When the reaction CH3C(CH3)NH2* → CH3C(CH2)NH2* + H* on Rh(111) is calculated with rev-vdW-DF2, the r(C···H) of the scissile bond in the transition structure is 1.45 angstrom, the ν‡ (magnitude of the imaginary frequency, fixed slab) is 851 cm⁻¹, the net Bader charge on the adsorbate in the activated complex is 0.05 e and the ZPE correction to the forward barrier is -0.15 eV.
We ran rev-vdW-DF2 on the reaction of adsorbed cyclo[C(CHCH3)CHCHCHCH] with adsorbed O to adsorbed cyclo[C(CHCH2)CHCHCHCH] and OH on Ir(111) (remark: a lower path, on which other bonds change too, may exist) and found that its r(C···H) of the scissile bond in the transition structure is 1.51 angstrom, its H–O distance in the transition state, forming bond is 1.09 angstrom, its ν‡ (magnitude of the imaginary frequency, fixed slab) is 559 cm⁻¹, its net Bader charge on the adsorbate in the activated complex is -0.63 e and its ZPE correction to the forward barrier is -0.15 eV.
We ran rev-vdW-DF2 on the elementary step CHNH2* + * → CNH2* + H* on CoSi2(111) with Si termination and found that its r(C···H) of the scissile bond in the transition structure is 1.44 angstrom, its ν‡ (magnitude of the imaginary frequency, fixed slab) is 667 cm⁻¹, its net Bader charge on the adsorbate in the activated complex is -0.62 e and its ZPE correction to the forward barrier is -0.15 eV.
We ran rev-vdW-DF2 on the reaction Ta(N(CH3)2)* → Ta(CH3NCH2)* + H* on Al-terminated Al3Ta(110) (remark: the barrier may be too low, as DFT didn't follow the whole path) and found that its r(C···H) of the scissile bond in the transition structure is 1.54 angstrom, its ν‡ (magnitude of the imaginary frequency, fixed slab) is 924 cm⁻¹, its net Bader charge on the adsorbate in the activated complex is -0.85 e and its ZPE correction to the forward barrier is -0.13 eV.
When cyclo[CH2CH2CHCHCH]* → CpH* + H* on Si-terminated NiSi2(111) is calculated with rev-vdW-DF2 (remark: the barrier may be too low, as DFT didn't follow the whole path), the r(C···H) of the scissile bond in the transition structure is 1.95 angstrom, the ν‡ (magnitude of the imaginary frequency, fixed slab) is 177 cm⁻¹, the net Bader charge on the adsorbate in the activated complex is -0.84 e and the ZPE correction to the forward barrier is -0.18 eV.
When the reaction CH3C(C)C(CH3)CHO* → CH3C(C)C(CH3)CO* + H* on Ru(10-15) is calculated with rev-vdW-DF2, the r(C···H) of the scissile bond in the transition structure is 1.58 angstrom, the ν‡ (magnitude of the imaginary frequency, fixed slab) is 837 cm⁻¹, the net Bader charge on the adsorbate in the activated complex is -1.25 e and the ZPE correction to the forward barrier is -0.12 eV.
We ran rev-vdW-DF2 on the elementary step CH3C(CH)O* + * → CH3C(C)O* + H* on Mo(110) and found that its r(C···H) of the scissile bond in the transition structure is 1.56 angstrom, its ν‡ (magnitude of the imaginary frequency, fixed slab) is 885 cm⁻¹, its net Bader charge on the adsorbate in the activated complex is -1.47 e and its ZPE correction to the forward barrier is -0.12 eV.
When the CH3O* → HCHO* + H* step on the Ni-terminated δ-Ni2Si(100) slab (axes b < a < c) is calculated with rev-vdW-DF2, the r(C···H) of the scissile bond in the transition structure is 1.74 angstrom, the ν‡ (magnitude of the imaginary frequency, fixed slab) is 574 cm⁻¹, the net Bader charge on the adsorbate in the activated complex is -0.88 e and the ZPE correction to the forward barrier is -0.16 eV.
We ran rev-vdW-DF2 on *CH3CN + *O → *CH2CN + *OH on W(110) and found that its r(C···H) of the scissile bond in the transition structure is 1.52 angstrom, its H–O distance in the transition state, forming bond is 1.17 angstrom, its ν‡ (magnitude of the imaginary frequency, fixed slab) is 1175 cm⁻¹, its net Bader charge on the adsorbate in the activated complex is -2.25 e and its ZPE correction to the forward barrier is -0.16 eV.
We ran rev-vdW-DF2 on CH3CHCH3* → CH3CCH3* + H* on the Si-terminated C54-TiSi2(111) surface and found that its r(C···H) of the scissile bond in the transition structure is 1.78 angstrom, its ν‡ (magnitude of the imaginary frequency, fixed slab) is 705 cm⁻¹, its net Bader charge on the adsorbate in the activated complex is -1.17 e and its ZPE correction to the forward barrier is -0.16 eV.
When C2H5* → CH3CH* + H* on Al/Sc-terminated Al3Sc(111) is calculated with rev-vdW-DF2, the r(C···H) of the scissile bond in the transition structure is 1.61 angstrom, the ν‡ (magnitude of the imaginary frequency, fixed slab) is 1121 cm⁻¹, the net Bader charge on the adsorbate in the activated complex is -1.43 e and the ZPE correction to the forward barrier is -0.16 eV.
We ran rev-vdW-DF2 on the elementary step CH3C(N)NC(CH2)O* + * → CH3C(N)NC(CH)O* + H* on Cu(111) and found that its r(C···H) of the scissile bond in the transition structure is 1.82 angstrom, its ν‡ (magnitude of the imaginary frequency, fixed slab) is 786 cm⁻¹, its net Bader charge on the adsorbate in the activated complex is -1.42 e and its ZPE correction to the forward barrier is -0.19 eV.
When cyclo[CH2CH2CH2CH2CH2CH2]* → cyclo[CH2CH2CH2CH2CH2CH]* + H* on Co(0001) is calculated with rev-vdW-DF2, the r(C···H) of the scissile bond in the transition structure is 1.67 angstrom, the ν‡ (magnitude of the imaginary frequency, fixed slab) is 819 cm⁻¹, the net Bader charge on the adsorbate in the activated complex is -0.21 e and the ZPE correction to the forward barrier is -0.15 eV.
When the reaction CH3O* → HCHO* + H* on Pt(111) is calculated with rev-vdW-DF2, the r(C···H) of the scissile bond in the transition structure is 1.55 angstrom, the ν‡ (magnitude of the imaginary frequency, fixed slab) is 609 cm⁻¹, the net Bader charge on the adsorbate in the activated complex is -0.12 e and the ZPE correction to the forward barrier is -0.17 eV.
When conversion of the ring species cyclo[C(CCH2)CCHCHCH]* to cyclo[C(CCH)CCHCHCH]* with release of H* onto Ni/Si-terminated NiSi(111) is calculated with rev-vdW-DF2, the r(C···H) of the scissile bond in the transition structure is 1.83 angstrom, the ν‡ (magnitude of the imaginary frequency, fixed slab) is 624 cm⁻¹, the net Bader charge on the adsorbate in the activated complex is -2.77 e and the ZPE correction to the forward barrier is -0.16 eV.
When the reaction (Cp)* → cyclo[CCHCHCHCH]* + H* on Si-terminated Mo3Si(110) is calculated with rev-vdW-DF2, the r(C···H) of the scissile bond in the transition structure is 1.71 angstrom, the ν‡ (magnitude of the imaginary frequency, fixed slab) is 761 cm⁻¹, the net Bader charge on the adsorbate in the activated complex is -1.12 e and the ZPE correction to the forward barrier is -0.19 eV.